Computed values

Task: estimate the r2SCAN+D3(BJ) result for Pd5BiSe2 (space group I4/mmm, No. 139).
Answer: formation energy -0.27 eV/atom

Q: What does SevenNet-0 (machine-learned potential) give for Mg8La (space group I4/mmm) (remark: doubtful: it relaxed to a cell whose proportions differ from the given one's by over 8%)?
A: The bulk modulus is 37 GPa.

Task: estimate the B1WC result for ordered ZnS0.75Te0.25 (space group Cm, No. 8).
Answer: median energy of the optical transitions 6.519 eV

Task: estimate the HSE06 hybrid DFT result for Zn_Ni in Heusler LiNi2Ge (1 of 16 replaced).
Answer: density of states within about 0.4 eV of the Fermi level 0.390 states/eV per atom

Task: estimate the HSE06 hybrid DFT result for neutral V_F (next to 1 Bi, 8 F, 2 Hg and 1 Na) in NaHgBiF6 (space group P3, No. 143) (supercell of 27 atoms).
Answer: mean outward shift of the defect site's first shell of neighbours 0.023 Å and largest shift of a host atom 0.567 Å

Q: What does DFT (PBEsol) give for the (11-20) surface plane of IrCo2 (space group P-6m2, No. 187) (film 7.8 angstroms in thickness) (remark: not the ground state)?
A: The surface energy is 2.98 J/m2.

Task: estimate the sX-LDA result for the (110) surface plane of Pb3SSeTe (space group P21/m, No. 11) (film 7.7 angstroms in thickness).
Answer: ionization potential 5.10 eV

Q: What does r2SCAN+rVV10 give for Ba4Sr2Ca3 (space group C2/m, No. 12)?
A: The volume is 54.2 Å³/atom.

Task: estimate the DFT (PBEsol) result for the (101) surface plane of Sc3Co2Zn (space group P4/mmm, No. 123) (film 11.8 angstroms in thickness).
Answer: density of states within about 0.2 eV of the Fermi level 0.887 states/eV per atom

Task: estimate the vdW-DF-cx result for the (110) surface of Y5PtTe4 (space group I4/mmm) (11.9 Å film) (remark: doubtful: it includes the strain energy of another functional's geometry).
Answer: surface energy 0.72 J/m2

Q: What does PET-MAD-S 1.6 (machine-learned potential) give for the (110) surface of Sc4RuAg3 (space group P4/mmm) (11.5 Å film)?
A: The surface energy is 1.44 J/m2.

Task: estimate the HSE06 hybrid DFT result for a neutral N-on-P antisite (next to 4 Ga) in Ga3Al2N2P3 (space group I-4m2) (50-atom cell).
Answer: mean outward shift of the defect site's first shell of neighbours -0.293 Å and largest shift of a host atom 0.341 Å